First-principles data

Crystal, Space group, Method, "Electrons per atom (filled shells, Tl 6s)", "Band centre from the valence band top (filled shells, Tl 6s) [eV]", "Electrons per atom (filled shells, Tl 6p)", "Electrons per atom (filled shells, Y 4d)", "Electrons per atom (filled shells, Br 4p)", "Band centre from the valence band top (filled shells, Br 4p) [eV]"
trigonal TlYMgBr6, P-31c, r2SCAN+rVV10, 2.0, -3.25, 0.8, 1.7, 5.5, -1.85